{"formula": "amorphous GaZnO_x (Ga/Zn = 1/5)", "case": "Ga atom (bonded to 4 O; 2.97 Å from the defect) at an O vacancy holding one H (charge +1; as H on metal; the missing O was bonded to 4 Zn; nearest metals Zn at 1.7 Å, Zn at 2.1 Å, Zn at 2.7 Å, Zn at 2.7 Å and Ga at 3.2 Å)", "xc": "LAK on r²SCAN geometries", "remark": "such values missed their lab check; a learned potential made the glass; the sign means little, as η is near 1", "C_Q (e²qQ/h) of ⁷¹Ga [MHz]": 17.5}
{"formula": "underdense amorphous InGaZnO4 of density 5.24 g/cm³", "case": "Ga atom (bonded to 4 O at 1.83 to 1.89 Å), undefected host, quenched structure no. 6", "xc": "LAK on r²SCAN geometries", "remark": "such values missed their lab check; a learned potential made the glass", "C_Q (e²qQ/h) of ⁷¹Ga [MHz]": -18.2}
{"formula": "amorphous InGaZnO_x (In/Ga/Zn molar ratio 2/2/1)", "case": "Ga atom (bonded to 5 O at 1.84 to 2.05 Å), undefected host, quenched structure no. 7", "xc": "r²SCAN with semicore states", "remark": "such values missed their lab check; a learned potential made the glass", "C_Q (e²qQ/h) of ⁷¹Ga [MHz]": -8.3}
{"formula": "amorphous In-Ga-Zn oxide (In:Ga:Zn = 1:4:1)", "case": "Ga atom (bonded to 4 O at 1.83 to 1.89 Å) (the 2nd highest in coupling of 3 such), defect-free, quenched sample 2", "xc": "r2SCAN", "remark": "such values missed their lab check; a learned potential made the glass", "C_Q (e²qQ/h) of ⁷¹Ga [MHz]": 13.3, "EFG asymmetry parameter η": 0.35}
{"formula": "amorphous In-Ga-Zn oxide (In:Ga:Zn = 2:1:1)", "case": "Ga atom (bonded to 4 O at 1.82 to 1.90 Å), defect-free, quenched sample 5", "xc": "r2SCAN", "remark": "such values missed their lab check; a learned potential made the glass", "C_Q (e²qQ/h) of ⁷¹Ga [MHz]": 19.8, "EFG asymmetry parameter η": 0.17}
{"formula": "amorphous In-Ga oxide (In:Ga = 1:1)", "case": "Ga atom (bonded to 4 O; 3.28 Å from the defect) at interstitial H (charge -1; as H on metal; nearest metals Ga at 1.6 Å, In at 1.8 Å, Ga at 3.3 Å, In at 3.3 Å and In at 3.5 Å)", "xc": "r2SCAN", "remark": "such values missed their lab check; a learned potential made the glass; usually not the lowest form at this charge; includes a lasting rearrangement of the glass", "C_Q (e²qQ/h) of ⁷¹Ga [MHz]": -12.4, "EFG asymmetry parameter η": 0.77}
{"formula": "amorphous GaZnO_x (Ga/Zn = 1/1)", "case": "Ga atom (bonded to 5 O; 2.95 Å from the defect) at an O vacancy holding one H (charge -1; as H on metal; the missing O was bonded to 2 Ga and 2 Zn; nearest metals Ga at 1.3 Å, Zn at 1.8 Å, Zn at 2.1 Å, Zn at 3.2 Å and Zn at 3.4 Å)", "xc": "HSE06 on r²SCAN geometries", "remark": "such values missed their lab check; a learned potential made the glass; metals trap two of the electrons, and in HSE06 such forms are almost never as stable as charge +1", "C_Q (e²qQ/h) of ⁷¹Ga [MHz]": 21.8}
{"formula": "amorphous In-Ga oxide (In:Ga = 1:2)", "case": "Ga atom (bonded to 4 O; 3.39 Å from the defect) at interstitial H (charge +1; as a hydroxyl; nearest metals Ga at 2.3 Å, In at 2.5 Å, In at 2.5 Å, Ga at 2.7 Å and Ga at 2.9 Å)", "xc": "LAK on r²SCAN geometries", "remark": "such values missed their lab check; a learned potential made the glass", "C_Q (e²qQ/h) of ⁷¹Ga [MHz]": 23.3}
{"formula": "amorphous InGaZnO_x (In/Ga/Zn molar ratio 1/3/2)", "case": "Ga atom (bonded to 5 O; 3.57 Å from the defect) at interstitial H (charge -1; as H on metal; nearest metals Zn at 1.9 Å, In at 1.9 Å, Ga at 2.6 Å, In at 2.8 Å and Zn at 2.8 Å)", "xc": "LAK on r²SCAN geometries", "remark": "such values missed their lab check; a learned potential made the glass; usually not the lowest form at this charge; includes a lasting rearrangement of the glass; the sign means little, as η is near 1", "C_Q (e²qQ/h) of ⁷¹Ga [MHz]": 14.8}
{"formula": "amorphous Ga2O3", "case": "Ga atom (bonded to 5 O; 2.53 Å from the defect) at an O vacancy holding one H (charge +1; as H on metal; the missing O was bonded to 3 Ga; nearest metals Ga at 1.7 Å, Ga at 2.5 Å, Ga at 2.6 Å, Ga at 3.6 Å and Ga at 3.6 Å)", "xc": "LAK on r²SCAN geometries", "remark": "such values missed their lab check; a learned potential made the glass; includes a lasting rearrangement of the glass", "C_Q (e²qQ/h) of ⁷¹Ga [MHz]": 25.0}
{"formula": "amorphous InGaZnO_x (In/Ga/Zn molar ratio 4/2/3)", "case": "Ga atom (bonded to 4 O; 2.90 Å from the defect) at an O vacancy (charge +2; the missing O was bonded to 1 In, 1 Ga and 2 Zn; nearest metals Zn at 2.3 Å, Zn at 2.3 Å, Ga at 2.9 Å, Ga at 3.2 Å and In at 3.7 Å)", "xc": "r2SCAN", "remark": "such values missed their lab check; a learned potential made the glass; includes a lasting rearrangement of the glass", "C_Q (e²qQ/h) of ⁷¹Ga [MHz]": 11.9, "EFG asymmetry parameter η": 0.22}
{"formula": "amorphous InGaZnO_x (In/Ga/Zn molar ratio 10/1/1)", "case": "Ga atom (bonded to 4 O; 3.62 Å from the defect) at an O vacancy (charge +2; the missing O was bonded to 2 In, 1 Ga and 1 Zn; nearest metals Zn at 1.9 Å, In at 2.3 Å, In at 2.5 Å, Ga at 2.5 Å and Ga at 3.6 Å)", "xc": "HSE06 on r²SCAN geometries", "remark": "such values missed their lab check; a learned potential made the glass; the sign means little, as η is near 1", "C_Q (e²qQ/h) of ⁷¹Ga [MHz]": -15.6}
{"formula": "amorphous InGaZnO_x (In/Ga/Zn molar ratio 3/1/2)", "case": "Ga atom (bonded to 5 O; 3.93 Å from the defect) at interstitial H (charge -1; as H on metal; nearest metals In at 1.7 Å, Ga at 2.9 Å, In at 3.0 Å, In at 3.4 Å and In at 3.4 Å)", "xc": "LAK on r²SCAN geometries", "remark": "such values missed their lab check; a learned potential made the glass; usually not the lowest form at this charge", "C_Q (e²qQ/h) of ⁷¹Ga [MHz]": -15.0}
{"formula": "amorphous GaZnO_x (Ga/Zn = 2/1)", "case": "Ga atom (bonded to 4 O; 3.38 Å from the defect) at an O vacancy (charge +2; the missing O was bonded to 2 Ga and 2 Zn; nearest metals Ga at 1.8 Å, Zn at 2.3 Å, Zn at 2.6 Å, Ga at 2.6 Å and Zn at 3.0 Å)", "xc": "HSE06 on r²SCAN geometries", "remark": "such values missed their lab check; a learned potential made the glass; includes a lasting rearrangement of the glass", "C_Q (e²qQ/h) of ⁷¹Ga [MHz]": -7.7}
{"formula": "amorphous InGaZnO_x (In/Ga/Zn molar ratio 1/1/2)", "case": "Ga atom (bonded to 4 O at 1.82 to 1.91 Å) (the higher in coupling of 2 such), undefected host, quenched structure no. 1", "xc": "LAK on r²SCAN geometries", "remark": "such values missed their lab check; a learned potential made the glass", "C_Q (e²qQ/h) of ⁷¹Ga [MHz]": 22.1}
{"formula": "amorphous InGaZnO_x (In/Ga/Zn molar ratio 3/2/1)", "case": "Ga atom (bonded to 4 O; 3.66 Å from the defect) at interstitial H (charge +1; as a hydroxyl; nearest metals Ga at 2.4 Å, Ga at 2.7 Å, In at 2.8 Å, Ga at 3.1 Å and Ga at 3.4 Å)", "xc": "LAK on r²SCAN geometries", "remark": "such values missed their lab check; a learned potential made the glass", "C_Q (e²qQ/h) of ⁷¹Ga [MHz]": 10.2}
{"formula": "amorphous In-Ga-Zn oxide (In:Ga:Zn = 5:1:6)", "case": "Ga atom (bonded to 4 O at 1.85 to 1.88 Å), defect-free, quenched sample 3", "xc": "r2SCAN", "remark": "such values missed their lab check; a learned potential made the glass", "C_Q (e²qQ/h) of ⁷¹Ga [MHz]": -11.0, "EFG asymmetry parameter η": 0.23}
{"formula": "amorphous In-Ga oxide (In:Ga = 1:5)", "case": "Ga atom (bonded to 4 O at 1.84 to 1.89 Å) (the higher in coupling of 2 such), defect-free, quenched sample 1", "xc": "r²SCAN with semicore states", "remark": "such values missed their lab check; a learned potential made the glass", "C_Q (e²qQ/h) of ⁷¹Ga [MHz]": 11.1}
{"formula": "amorphous In-Ga-Zn oxide (In:Ga:Zn = 1:2:1)", "case": "Ga atom (bonded to 4 O at 1.79 to 1.89 Å), defect-free, quenched sample 3", "xc": "r²SCAN with semicore states", "remark": "such values missed their lab check; a learned potential made the glass", "C_Q (e²qQ/h) of ⁷¹Ga [MHz]": 20.7}
{"formula": "amorphous InGaZnO_x (In/Ga/Zn molar ratio 4/1/1)", "case": "Ga atom (with a share of the trapped electrons; neighbours O at 1.94, 1.95, 1.97 and 2.19 Å; nearest metal In at 2.81 Å; 1.69 Å from the defect) at an O vacancy holding one H (charge -1; as H on metal; the missing O was bonded to 3 In and 1 Zn; nearest metals Ga at 1.7 Å, In at 1.7 Å, In at 2.5 Å, In at 2.9 Å and Zn at 3.2 Å)", "xc": "r2SCAN", "remark": "such values missed their lab check; a learned potential made the glass; metals trap two of the electrons, and in HSE06 such forms are almost never as stable as charge +1; the sign means little, as η is near 1", "C_Q (e²qQ/h) of ⁷¹Ga [MHz]": 8.9, "EFG asymmetry parameter η": 0.81}
{"formula": "amorphous InGaO_x (In/Ga = 3/1)", "case": "Ga atom (bonded to 4 O; 2.42 Å from the defect) at interstitial H (charge -1; as a hydroxyl; nearest metals Ga at 2.4 Å, Ga at 2.5 Å, In at 2.7 Å, Ga at 2.8 Å and In at 3.0 Å)", "xc": "LAK on r²SCAN geometries", "remark": "such values missed their lab check; a learned potential made the glass; it may ionize in a larger cell; metals trap two of the electrons, and in HSE06 such forms are almost never as stable as charge +1; includes a lasting rearrangement of the glass", "C_Q (e²qQ/h) of ⁷¹Ga [MHz]": 14.6}
{"formula": "amorphous InGaZnO_x (In/Ga/Zn molar ratio 5/1/3)", "case": "Ga atom (bonded to 4 O at 1.79 to 1.93 Å), undefected host, quenched structure no. 4", "xc": "r²SCAN with semicore states", "remark": "such values missed their lab check; a learned potential made the glass", "C_Q (e²qQ/h) of ⁷¹Ga [MHz]": -22.4}
{"formula": "amorphous InGaZnO_x (In/Ga/Zn molar ratio 1/1/4)", "case": "Ga atom (bonded to 4 O; 2.99 Å from the defect) at interstitial H (charge -1; as H on metal; nearest metals Zn at 1.7 Å, Zn at 1.7 Å, In at 2.8 Å, Ga at 3.0 Å and Zn at 3.4 Å)", "xc": "HSE06 on r²SCAN geometries", "remark": "such values missed their lab check; a learned potential made the glass; usually not the lowest form at this charge; the sign means little, as η is near 1", "C_Q (e²qQ/h) of ⁷¹Ga [MHz]": -6.4}
{"formula": "amorphous InGaZnO_x (In/Ga/Zn molar ratio 2/3/1)", "case": "Ga atom (with a share of the trapped electrons; neighbours O at 1.83, 1.88 and 1.94 Å; nearest metal Ga at 2.48 Å; 1.69 Å from the defect) at an O vacancy (charge 0; the missing O was bonded to 1 In and 2 Ga; nearest metals Ga at 1.4 Å, Ga at 1.7 Å, In at 2.3 Å, Ga at 3.5 Å and Zn at 3.6 Å)", "xc": "r2SCAN", "remark": "such values missed their lab check; a learned potential made the glass", "C_Q (e²qQ/h) of ⁷¹Ga [MHz]": -20.8, "EFG asymmetry parameter η": 0.52}